First-principles data

KAlS2 in R-3m; DFT-PBEsol; harmonic average of the effective mass of holes over crystal directions: 0.738 m₀; polycrystalline shear modulus in the Voigt-Reuss-Hill approximation: 35.65 GPa; polycrystalline Young's modulus (Hill): 89.12 GPa; elastic stiffness c11: 112.6 GPa; elastic stiffness c12: 40.70 GPa
Ba2 Lu2 O5 in P4/mmm, tetragonal; DFT-r2SCAN; harmonic average of the effective mass of holes over crystal directions: 1.604 m₀